DFT results

[SevenNet-0 (machine-learned potential)] BaAs3 in P21/c, monoclinic: volume per atom = 28.4 Å³/atom
[MACE-MPA-0 (machine-learned potential)] iridium trioxide in R-3c, rhombohedral: volume per atom = 11.4 Å³/atom